[PBEsol] KNa2Cl3 in Immm, (010) surface, 11.8 Å film: specific surface energy = 0.1 J m-2
[PBE+D3] CuH in P63mc, (10-10) surface, 9.8 Å film (remark: doubtful: it includes the strain energy of another functional's geometry): specific surface energy = 1.1 J m-2
[optB88-vdW] CaBi2 in Cmcm, (001) surface, 4.5 Å film: specific surface energy = 0.6 J m-2
[SevenNet-0 (machine-learned potential)] RhIrO4 in Cmmm, (010) surface, 9.7 Å film: specific surface energy = 0.9 J m-2
[MACE-MPA-0 (machine-learned potential)] MoPt2-type VNi2, (001)-oriented surface, 7.4 Å thick film: specific surface energy = 2.6 J m-2
[PBE] Heusler LiAg2In in Fm-3m, no. 225, (110)-oriented surface, 4.7 Å thick film: specific surface energy = 0.7 J m-2
[PET-OMat-S (machine-learned potential)] HfTiC2 in R-3m, (10-10) surface, 4.6 Å film: specific surface energy = 3.7 J m-2
[PBE] BaHfSbBi in R3m, no. 160, (11-20)-oriented surface, 4.4 Å thick film: specific surface energy = 0.4 J m-2
[SevenNet-0 (machine-learned potential)] Ca4Bi2O in I4/mmm, no. 139, (100)-oriented surface, 9.4 Å thick film: specific surface energy = 0.5 J m-2
[PW91] AgInTe2 in R3m, (11-20) surface, 8.8 Å film (remark: doubtful: it includes the strain energy of another functional's geometry): specific surface energy = 0.0 J m-2
[PBE] Li2HOI in Pnma, (001) surface, 13.2 Å film: specific surface energy = 0.2 J m-2
[PBEsol] zirconium titanate (ZrTiO4) in C2, no. 5, (100)-oriented surface, 4.9 Å thick film: specific surface energy = 0.8 J m-2
[PBE] YRuBi in F-43m, (110) surface, 4.7 Å film: specific surface energy = 0.8 J m-2
[LDA] titanium monosilicide (TiSi) in Cmmm, no. 65, (010)-oriented surface, 8.1 Å thick film: specific surface energy = 1.5 J m-2
[revTPSS] gamma-lithium aluminum oxide, (001)-oriented surface, 4.7 Å thick film (remark: doubtful: it includes the strain energy of another functional's geometry): specific surface energy = 1.7 J m-2
[PBEsol] SrCaMg4 in P6_3mc, no. 186, (10-10)-oriented surface, 16.5 Å thick film: specific surface energy = 0.6 J m-2
[WC] zinc telluride (ZnTe), (110)-oriented surface, 10.9 Å thick film (remark: doubtful: it includes the strain energy of another functional's geometry): specific surface energy = 0.4 J m-2 [experimental value: surface energy 0.56 J/m² ((110) face, fracture energy, fracture experiments)]
[SevenNet-0 (machine-learned potential)] Fe3Si in Pm-3m, (111) surface, 6.2 Å film: specific surface energy = 1.8 J m-2
[PET-OMat-S (machine-learned potential)] In3PSb2 in Imm2, no. 44, (010)-oriented surface, 20.1 Å thick film: specific surface energy = 0.3 J m-2
[MACE-MPA-0 (machine-learned potential)] Cs2Ga2Br3Cl3 in Fmm2, no. 42, (110)-oriented surface, 7.5 Å thick film: specific surface energy = 0.0 J m-2
[PBEsol] Cu2GaAl2 in P3m1, (11-20) surface, 6.2 Å film: specific surface energy = 1.0 J m-2
[MACE-MPA-0 (machine-learned potential)] CoPd in P63/mmc, (10-10) surface, 9.2 Å film: specific surface energy = 1.5 J m-2
[MACE-MPA-0 (machine-learned potential)] MnRhP4 in P2/m, no. 10, (110)-oriented surface, 4.8 Å thick film: specific surface energy = 0.9 J m-2
[PBE] C54-titanium disilicide, (010)-oriented surface, 8.2 Å thick film (remark: doubtful: it includes the strain energy of another functional's geometry): specific surface energy = 1.9 J m-2
[PBE] CaGaGeH in P3m1, no. 156, (11-20)-oriented surface, 8.3 Å thick film: specific surface energy = 0.7 J m-2
[PBE] InAl3As4 in Cm, no. 8, (010)-oriented surface, 4.1 Å thick film (remark: doubtful: it includes the strain energy of another functional's geometry): specific surface energy = 0.5 J m-2
[revTPSS] Al2AsSb in R3m, (11-20) surface, 6.2 Å film (remark: doubtful: it includes the strain energy of another functional's geometry): specific surface energy = 0.6 J m-2
[WC] rocksalt lead selenide in Fm-3m, no. 225, (001)-oriented surface, 9.3 Å thick film (remark: doubtful: it includes the strain energy of another functional's geometry): specific surface energy = 0.3 J m-2
[SevenNet-0 (machine-learned potential)] Zr2SnSiO8 in I-4m2, no. 119, (100)-oriented surface, 6.8 Å thick film: specific surface energy = 0.5 J m-2
[PBEsol] ZrWC2 in P-6m2, no. 187, (11-20)-oriented surface, 7.7 Å thick film: specific surface energy = 3.6 J m-2
[PBEsol] AlB2P2As in P3m1, no. 156, (11-20)-oriented surface, 6.7 Å thick film: specific surface energy = 0.8 J m-2
[PBEsol] ScNbSiGe in Pmc21, (010) surface, 5.2 Å film: specific surface energy = 2.3 J m-2